Simulation summary

zinc gallium oxide spinel by BEEF-vdW -> C33 224 GPa, C44 106 GPa, C66 106 GPa
half-Heusler ErPdSb by MS2 -> C33 166 GPa, C44 55.7 GPa, C66 55.7 GPa
B1 lanthanum monosulphide by optB86b-vdW -> C33 213 GPa, C44 21.9 GPa, C66 21.9 GPa
mullite-type Bi2Ga4O9 by MS2 -> C33 208 GPa, C44 63.7 GPa, C66 70.4 GPa